[ωB97X-D3(BJ)] the gas-phase reaction SiCl3(CH2CH2CH3) + cyclo[OSiH2OSiH2OSiH2OSiH2] → SiCl2(CH2CH2CH3)(OSiH2OSiH2OSiH2OSiH2Cl), second reactant: a molecular model of a siloxane ring of four Si; surface modeled: silica: ΔrS(298 K, 1 bar) = -178.9 J/(mol K), ΔZPVE from reactants to products = 4.0 kJ mol⁻¹
[ωB97X-D3(BJ)] vapor-phase conversion of SiCl4 and SiH3 into SiCl3 and SiH3Cl by an abstraction mechanism: ΔrS(298 K, 1 bar) = 22.3 J/(mol K), ΔZPVE from reactants to products = 7.2 kJ mol⁻¹
[ωB97X-D3(BJ)] gas-phase reaction MoOF4 + SiF(OSiH3)3 → Mo(OSi(OSiH3)3)F5, second reactant: a molecular model of a fluoride; surface modeled: silica: ΔrS(298 K, 1 bar) = -168.4 J/(mol K), ΔZPVE from reactants to products = 3.8 kJ mol⁻¹
[ωB97X-D3(BJ)] the gas-phase silylation VOCl3 + SiH4 → VO(SiH3)Cl2 + HCl (remark: a species has a lower, rearranged form): ΔrS(298 K, 1 bar) = 22.0 J/(mol K), ΔZPVE from reactants to products = -3.4 kJ mol⁻¹
[ωB97X-D3(BJ)] the gas-phase protolysis AlCl3 + H2O2 → Al(OOH)Cl2 + HCl: ΔrS(298 K, 1 bar) = -11.1 J/(mol K), ΔZPVE from reactants to products = -8.8 kJ mol⁻¹
[ωB97X-D3(BJ)] the gas-phase abstraction Ru(C6H6)(chd) + OH → Ru(cyclo[CH2CHCHCHCHCH])(C6H6) + H2O, chd: 1,3-cyclohexadiene: ΔrS(298 K, 1 bar) = 11.7 J/(mol K), ΔZPVE from reactants to products = -2.8 kJ mol⁻¹
[ωB97X-D3(BJ)] gas-phase reaction Si(CH3)3(NHSi(CH3)3) + cyclo[NHSiH2NHSiH2] → Si(CH3)3(NHSiH2NHSiH2NHSi(CH3)3), second reactant: a molecular model of a silazane ring of two Si; surface modeled: silicon nitride (remark: a structure keeps a stray imaginary mode): ΔrS(298 K, 1 bar) = -162.8 J/(mol K), ΔZPVE from reactants to products = 6.5 kJ mol⁻¹
[ωB97X-D3(BJ)] gas-phase ligand exchange Ti(N(CH3)2)4 + AlCl3 → Ti(N(CH3)2)3Cl + Al(N(CH3)2)Cl2: ΔrS(298 K, 1 bar) = 1.1 J/(mol K), ΔZPVE from reactants to products = 5.4 kJ mol⁻¹
[ωB97X-D3(BJ)] gas-phase reaction Al(CH3CH(CH3)O)(CH3)2 + SiH(OSiH3)3 → AlH(CH3CH(CH3)O)(CH3) + Si(CH3)(OSiH3)3, second reactant: a molecular model of a hydride; surface modeled: silica: ΔrS(298 K, 1 bar) = -21.0 J/(mol K), ΔZPVE from reactants to products = -1.4 kJ mol⁻¹
[ωB97X-D3(BJ)] ligand redistribution TaBr5(g) + AlH3(g) → TaHBr4(g) + AlH2Br(g): ΔrS(298 K, 1 bar) = 29.0 J/(mol K), ΔZPVE from reactants to products = 6.9 kJ mol⁻¹
[ωB97X-D3(BJ)] gas-phase proton-transfer reaction SiHCl3 + H2O2 → SiHCl2OOH + HCl: ΔrS(298 K, 1 bar) = -7.8 J/(mol K), ΔZPVE from reactants to products = -9.3 kJ mol⁻¹
[ωB97X-D3(BJ)] gas-phase ligand exchange Pt(MeCp)(CH3)3 + Si2H6 → PtH(MeCp)(CH3)2 + CH3SiH2SiH3: ΔrS(298 K, 1 bar) = 16.0 J/(mol K), ΔZPVE from reactants to products = 3.0 kJ mol⁻¹
[ωB97X-D3(BJ)] gas-phase protolysis Mo(CH2CHCH2)Cp(CO)2 + HCl → MoCpCl(CO)2 + CH3CHCH2: ΔrS(298 K, 1 bar) = 58.4 J/(mol K), ΔZPVE from reactants to products = 4.4 kJ mol⁻¹
[ωB97X-D3(BJ)] the gas-phase oxidative addition Ir(acac)(CO) + NH3 → IrH(acac)(NH2)(CO), acac: acetylacetonate (remark: a species has a lower, rearranged form): ΔrS(298 K, 1 bar) = -152.1 J/(mol K), ΔZPVE from reactants to products = 3.8 kJ mol⁻¹
[ωB97X-D3(BJ)] reaction NbI5(g) + Si2H6(g) → Nb(SiH3)I4(g) + SiH3I(g): ΔrS(298 K, 1 bar) = 11.1 J/(mol K), ΔZPVE from reactants to products = 3.6 kJ mol⁻¹
[ωB97X-D3(BJ)] the gas-phase reaction CoCp2 + Si(NH2)4 → Co(NHSi(NH2)3)Cp + CpH, second reactant: a molecular model of an amino group; surface modeled: silicon nitride (remark: the new group bends back onto the metal, which a surface may not allow; a ground state's spin is unsure): ΔrS(298 K, 1 bar) = 43.4 J/(mol K), ΔZPVE from reactants to products = -2.7 kJ mol⁻¹
[ωB97X-D3(BJ)] ligand redistribution Si(OCH3)4(g) + BH3(g) → SiH(OCH3)3(g) + BH2OCH3(g): ΔrS(298 K, 1 bar) = 34.1 J/(mol K), ΔZPVE from reactants to products = 7.8 kJ mol⁻¹
[ωB97X-D3(BJ)] reaction Zn(C2H5)2(g) + SiH4(g) → Zn(C2H5)(SiH3)(g) + C2H6(g): ΔrS(298 K, 1 bar) = 12.4 J/(mol K), ΔZPVE from reactants to products = 8.7 kJ mol⁻¹
[ωB97X-D3(BJ)] gas-phase proton-transfer reaction MoO2Br2 + CH3OH → MoO2(CH3O)Br + HBr: ΔrS(298 K, 1 bar) = -2.8 J/(mol K), ΔZPVE from reactants to products = -11.1 kJ mol⁻¹
[ωB97X-D3(BJ)] gas-phase ligand exchange RhCp(CO)2 + AlCl3 → RhCl(CO)2 + AlCpCl2: ΔrS(298 K, 1 bar) = 25.7 J/(mol K), ΔZPVE from reactants to products = -0.8 kJ mol⁻¹
[ωB97X-D3(BJ)] the gas-phase ligand exchange MoOCl4 + AlH3 → MoH(O)Cl3 + AlH2Cl: ΔrS(298 K, 1 bar) = 31.3 J/(mol K), ΔZPVE from reactants to products = 7.2 kJ mol⁻¹
[ωB97X-D3(BJ)] gas-phase reaction Ru(C2H5)Cp(CO) + SiH3NHSiH3 → RuH(N(SiH3)2)(C2H5)Cp(CO), second reactant: a molecular model of an imide bridge; surface modeled: silicon nitride (remark: a species has a lower, rearranged form): ΔrS(298 K, 1 bar) = -206.0 J/(mol K), ΔZPVE from reactants to products = 6.7 kJ mol⁻¹
[ωB97X-D3(BJ)] ligand redistribution WCl5(g) + Zn(C2H5)2(g) → W(C2H5)Cl4(g) + Zn(C2H5)Cl(g): ΔrS(298 K, 1 bar) = 0.8 J/(mol K), ΔZPVE from reactants to products = 3.4 kJ mol⁻¹
[ωB97X-D3(BJ)] insertion HfF4(g) + SiCl2(g) → Hf(SiCl2F)F3(g): ΔrS(298 K, 1 bar) = -145.9 J/(mol K), ΔZPVE from reactants to products = 6.1 kJ mol⁻¹